Calculated properties

## an extra Y atom in amorphous Si4O5N2, Fermi level at mid-gap
DD-PBE0 on r2SCAN geometries results
remark: not checked against measurements; a learned potential made the glass
most stable charge state: 1 e

## SiOCH, modeled as methylated amorphous SiO2 with 2.8 Si-CH3 and 1.4 OH per nm², dicarbonyl(methylcyclopentadienyl)(nitrosyl)molybdenum adsorbed, surface cell area 1.45 nm²
transition-state theory on HSE06-D3(BJ)//r2SCAN+rVV10 results
remark: not checked against measurements; one patch of a glass that a learned potential made; the slab may have a lower form
Arrhenius activation energy of molecular desorption (250 °C): 0.81 eV
log10 of the rate constant of molecular desorption in s⁻¹ (150 °C): 8.9
log10 of the rate constant of molecular desorption in s⁻¹ (250 °C): 10.7
log10 of the rate constant of molecular desorption in s⁻¹ (350 °C): 12.0
log10 of the rate constant of molecular desorption in s⁻¹ (450 °C): 12.9

## gaseous trimethoxy(phenyl)silane (SiPh(OMe)3), C atom (bonded to H and 2 C; C-C 1.39 Å; the lower in binding energy of 2 such; one of 2 alike), single molecule in vacuum
RPBE ΔSCF on r2SCAN+rVV10 geometries results
core-level C 1s binding energy (from the vacuum level, calibrated to one measured line): 290.03 eV
core-level C 1s binding-energy shift (relative to C bonded to 4 H in gaseous CH4): -0.81 eV

## the aqueous cleavage of the Hf-O bond of Hf(OH)3-OY(OH)2(H2O) (a cluster model of doped or mixed HfO2) by HF with H3O⁺, 3 further explicit waters, etchant at 1 mol/L, its parts already together, a path on which the metal first binds the new group
ωB97M-V/SMD//B3LYP-D4 results
remark: this method missed its lab check; includes the metal's uptake of water; the metal may hold too few waters; forms with a further bridge, which can be much lower, were left out
Gibbs energy of the product complex relative to the separated reactants (25 °C): -197.7 kJ/mol

## H transfer from adsorbed CHNH to the Si/Ti-terminated C54-TiSi2(131) surface (unit cell with a < b < c) to give CNH* and H*
harmonic transition-state theory on rev-vdW-DF2 results
remark: this method missed its lab check on barriers
log10 of the forward rate constant in s⁻¹ (200 °C): 6.7
log10 of the forward rate constant in s⁻¹ (300 °C): 8.0
log10 of the forward rate constant in s⁻¹ (400 °C): 8.9
log10 of the backward rate constant in s⁻¹ (300 °C, per site at unit coverages): 10.5

## gaseous GaCl(NH3), name: amminechlorogallium
ωB97M-V without VV10//ωB97X-D3(BJ) results
dipole moment: 4.49 D

## clean (111) facet of Cu, reaction MoO2Cl2 → MoO2Cl* + Cl* at a full inhibitor layer of acetylacetone (enol) (bound by Hacac → C5H7O2* + ½ H2; 2.7 per nm²), surface cell area 1.48 nm²
rev-vdW-DF2//r2SCAN+rVV10 results
remark: not checked against measurements; from a constrained structure, not a true saddle; the inhibitors move aside, over an unknown barrier; the top may be a constrained point on the way into the layer
transition-state energy (relative to the separated reactants): -0.44 eV
shift of the transition-state energy by the inhibitor (inhibited less uninhibited surface, each at its best site): 0.31 eV

## a free-standing (001) film of 3 cation layers cut from polar orthorhombic (Pca21) ZrO2, polar axis c, with 2 H2O taken up on each face and 1 × (H⁺ taken off on the positive face and H⁺ added on the negative face) per 27 Å² cell
HSE06 on r2SCAN+rVV10 geometries results
remark: this method missed its lab check; sensitive to the arrangement of H; the k-mesh can miss a band edge
ionisation energy (from the bulk band edge, polarization's positive face): 6.91 eV
ionisation energy (from the bulk band edge, polarization's negative face): 6.53 eV

## beta-Ga2O3, titanium dopant on a gallium site complexed with a vacancy on the gallium sublattice, charge 0, spin 1, on the Ga site with 4 O at a mean 1.84 Å and the Ga site with 4 O at a mean 1.84 Å, about C2h symmetry, nucleus: Ga with 4 O at 1.83 to 1.88 Å, 3.25 Å from the atom with the most spin, mean of 4 alike
r2SCAN on HSE06 geometries results
quadrupole coupling eQVzz/h of ⁶⁹Ga: 14.6 MHz
net spin on the atom (in its Voronoi cell): -0.001 electrons

## La–Ge co-doped polar o-phase Hf0.5Zr0.5O2 (Pca2_1) with La on 6.25% and Ge on 3.12% of cation sites, compensated by vacancies on 1.56% of O sites, zero external stress, random alloy modelled by one Zr15Hf14La2GeO63 SQS
HSE06 results
mean static permittivity (at fixed strain): 24.1
static permittivity along the long axis a (at fixed strain): 20.1
static permittivity along b (at fixed strain): 26.0
static permittivity along the polar axis c (at fixed strain): 26.1

## Si vacancy on Ni/Si-terminated δ-Ni2Si(101), ideal bulk truncation, energetically most favorable termination
RPBE results
remark: not checked against measurements
effective formation energy (against the bulk, stoichiometric crystal at 300 °C): 0.71 eV

## rutile TiO2 codoped with 2 Ga_Ti and 2 Sb_Ti per 8 f.u., lowest arrangement found, stress-free, space group Cmmm, the ideal rutile cell's axes a ≤ b
LDA results
remark: the same calculation in PBEsol on the r2SCAN+rVV10 structure missed its lab check
optical permittivity along a: 5.37
optical permittivity along b: 5.37
optical permittivity along c: 6.51

## regular near-interface Si-Si bond in a nitrided-SiO2/Si(001) stack, 1.2 Å into the Si from interface 1, total charge 0, reaction: Si-Si + H2O → Si-OH + H-Si
HSE06 + transition-state theory with a kT/h prefactor results
remark: one path at one site in one model; not checked against measurements
log10 of the zero-point-corrected forward rate per second (at 125 °C): -12.0
log10 of the zero-point-corrected forward rate per second (at 400 °C): -1.6
log10 of the zero-point-corrected reverse rate per second (at 125 °C): -4.8
log10 of the zero-point-corrected reverse rate per second (at 400 °C): 2.7

## Ga1 N1, scandium dopant on a gallium site complexed with a vacancy on the nitrogen sublattice, μ_tot(q = +3) = 0 μB, μ_tot(q = +2) = 1 μB, q = +2 in a metastable atomic configuration
DD-r2SCAN results
remark: the pair isn't bound at some charges
mass-weighted displacement ΔQ between the charge states (+3/+2): 6.16 amu^½ Å
largest displacement of an atom between the charge states (+3/+2): 0.75 Å

## OH- and H-passivated Si(100)-2×1 (one of each per dimer, OH lining one side of the row and H the other), surface O atom (bonded to H and Si, and to Hf of the adsorbate; level with the adsorbate-free surface's top heavy atom) beside the adsorbed product of the step O-H* + HfCl4 → O-HfCl3* + HCl, θ = 0.85 nm⁻²
HSE06 ΔSCF on r2SCAN+rVV10 geometries results
remark: its lab check passed, but had no case like this; the product may have lower forms
core-level O 1s binding energy (from the vacuum level of the adsorbate-free surface, calibrated to one measured line): 537.29 eV

## gas-phase dissociative ionization e⁻ + AlF3(NHMe2) → AlF3 + HNMe2⁺ + 2 e⁻
CCSD(T)//ωB97X-D3(BJ) results
remark: not checked against measurements
thermochemical threshold energy at 0 K: 10.23 eV

## interstitial O in amorphous In-Ga-O with an In/Ga atomic ratio of 3/1, peroxide dumbbell when relaxed at charge 0, O–In bonds of 2.23/2.24 Å at one end and 2.07/2.17 Å at the other, ε_F at CBM, vs. ½O2
HSE06 (relaxed in HSE06) results
remark: a learned potential made the glass; not checked against measurements, and a related check on crystals missed; one site in one model
formation energy (charge 0): 0.77 eV
formation energy (charge -1): 0.67 eV
formation energy (charge -2): -0.62 eV

## cation-codoped polar orthorhombic Hf0.5Zr0.5O2 containing In (12.5% of cation sites) and Ta (12.5% of cation sites), zero external stress, random alloy modelled by one Hf12Zr12In4Ta4O64 SQS
HSE06 results
remark: not checked against measurements
mean optical permittivity: 4.59

## Ca1 Pd5 (P6/mmm), single-crystalline, (0001) top surface, in-plane current with I ⟂ [11-20], specularity parameter p = 0 at all surfaces
r2SCAN + a Boltzmann size-effect model results
remark: not checked against measurements; its bulk resistivity comes from a calculation that missed its lab check
square-wire resistivity at 295 K (5 nm wide): 41.9 μΩ cm
square-wire resistivity at 295 K (10 nm wide): 31.7 μΩ cm
square-wire resistivity at 295 K (20 nm wide): 26.6 μΩ cm

## substrate-free HfO2 film 6 cation layers thick, cut parallel to the (-111) plane of the monoclinic P21/c crystal, clean surfaces, 2 In substituting for Hf and 1 O vacancy per 44 Å² cell, dopants in the central layers
r2SCAN on r2SCAN+rVV10 geometries results
remark: not checked against measurements
solution energy (taking up bixbyite In2O3 and giving off monoclinic HfO2): 1.044 eV per In
magnitude of the change on doping in the vacuum-level step: 0.12 eV

## model native oxide of W: a-WO3, 4.1 OH nm⁻², reaction O-H* + butanal → O-(butanal·H)*, surface cell area 1.46 nm²
r2SCAN+rVV10 results
remark: one patch of a glass that a learned potential made
H-O distance at the transition state (a bond that the reaction forms): 1.09 Å
C-O distance at the transition state (a bond that the reaction forms): 1.97 Å
O-H distance at the transition state (a bond that the reaction breaks): 1.33 Å
lower bound on the transition state's imaginary frequency: 176 cm-1
zero-point correction to the transition-state energy (relative to the separated reactants): 0.05 eV

## initially bare Si0.5Ge0.5(100), with buckled dimers (p(2×2)), after adsorbing 1.6 HCl per nm², reaction HCl(g) → HCl(surface, split or whole), 1.23 nm² supercell
rev-vdW-DF2//r2SCAN+rVV10 results
remark: r2SCAN+rVV10 missed its lab check on metals; one random arrangement of the alloy
mean reaction energy (from zero up to this coverage): -2.14 eV
mean reaction energy (from 0.8 per nm² up to this coverage): -2.20 eV

## GaN (space group P63mc) with 2.08% Be occupancy of the Ga sites (9.2×10²⁰ Be atoms per cm³), neutral dopants in a periodic supercell, undoped r2SCAN lattice parameters, without SOC
LAK on r2SCAN geometries results
remark: the same calculation in HSE06 missed its lab check
rise of the absorption edge: 0.224 eV
optical effective mass of the holes: 1.50 m_e
unscreened plasma energy: 0.918 eV

## CH3C(O)2CHC(CH3)O_ads on molybdenum (321)
rev-vdW-DF2 results
remark: this method missed its lab check; some starts fell apart, so it may be short-lived
formation energy (against CH4(g), H2O(g) and H2(g)): 1.38 eV